Computed values

Compound; System; Theory; Remark; Maxwellian EII rate coefficient at kT_e = 2 eV [m³/s]; Maxwellian EII rate coefficient at kT_e = 3 eV [m³/s]; Maxwellian EII rate coefficient at kT_e = 5 eV [m³/s]; Maxwellian EII rate coefficient at kT_e = 10 eV [m³/s]
gaseous Sb(vinyl)3; name: trivinylantimony; binary-encounter-Bethe (BEB) theory on Hartree-Fock orbitals with an ωB97M-V threshold; not checked against measurements; 8.4e-16; 5.7e-15; 3.2e-14; 1.5e-13
gaseous ZnH(tBu); name: (tert-butyl)hydridozinc; binary-encounter-Bethe (BEB) theory on Hartree-Fock orbitals with an ωB97M-V threshold; not checked against measurements; 4.1e-16; 3e-15; 1.9e-14; 9.7e-14
gaseous WCl4; name: tungsten tetrachloride; binary-encounter-Bethe (BEB) theory on Hartree-Fock orbitals with an ωB97M-V threshold; "not checked against measurements; Hartree-Fock's electronic state may differ from DFT's"; 3.7e-16; 2.9e-15; 2e-14; 1.1e-13
gaseous TaCl5(PMe3); name: pentachloro(trimethylphosphine)tantalum; binary-encounter-Bethe (BEB) theory on Hartree-Fock orbitals with an ωB97M-V threshold; "not checked against measurements; Hartree-Fock's electronic state may differ from DFT's"; 4.7e-16; 4.7e-15; 3.5e-14; 2e-13